When a gain peak (mostly the C-C stretch of CH3 bonded to C; the lower in wavenumber of 2 such) in the infrared difference spectrum (after less before, reacting groups only, field normal to the surface, 20 cm-1 line width) of the step O-H* + Hf(NEtMe)4 → O-Hf(NEtMe)3* + HNEtMe on hydroxylated α-cristobalite SiO₂(101) (single silanols, 4.9 OH/nm²) (1.6 nm² surface cell) is calculated with r2SCAN+rVV10 (remark: not checked against measurements; the product may have lower forms), the IR band strength gained per cell, quoted for a single line with the same peak height is 60 km/mol.